- rhombohedral Hf2CB (R-3m): MACE-MPA-0 (machine-learned potential) (remark: without LO-TO splitting) highest-frequency Γ mode without LO–TO splitting 539 cm⁻¹
- bcc sodium, at 8 GPa: r2SCAN room-temperature resistivity 2 μΩ-cm; vs observed: Na (Im-3m) at ambient pressure: resistivity 4.3 μΩ cm (273 K)